Calculated properties

Calculations on GaAl$_{2}$B$_{2}$N$_{5}$ [Imm2] (at 2 GPa) with PET-OMAD-S (machine-learned potential) yield a volume per atom of 8.6 Å³ per atom.

Calculations on Co4AlIn2Ge [Pmmm] with DFT (r2SCAN) yield a volume per atom of 13.4 Å³ per atom.